First-principles data

hydroxylated (101) face of α-cristobalite SiO₂ with 4.9 OH nm⁻² present as single silanols, band of the antisymmetric C-H stretch of CH3 bonded to Si (6 modes per cell) at the reacting site before the step O-SiMe3* + HfCl4 → O-HfCl3* + SiMe3Cl (earlier: SiMe3(NMe2) binds at O-H and loses NMe2 as HNMe2), simulation cell of 1.6 nm² by r²SCAN+rVV10 => mean length of the stretching bonds 1.095 Å, Cartesian force constant between the bond's two atoms (along the bond) 30.0 eV/Å²
monoclinic HfO2 (P21/c), Nb on Hf's site next to Si on Hf's site, charge 0, spin 1/2, about C1 symmetry, nucleus: O with 3 Hf at 2.11 to 2.24 Å and 1 Nb at 2.21 Å, 2.21 Å from the atom with the most spin by DFT-HSE06 => isotropic ¹⁷O hyperfine coupling a 0.48 MHz, axial ¹⁷O hyperfine coupling b (A∥ = a + 2b) -3.96 MHz, quadrupole coupling eQVzz/h of ¹⁷O -1.06 MHz, field-gradient asymmetry η 0.53, net spin on the atom (in its Voronoi cell) 0.032 electrons, net p spin on the atom (in its PAW sphere) 0.008 electrons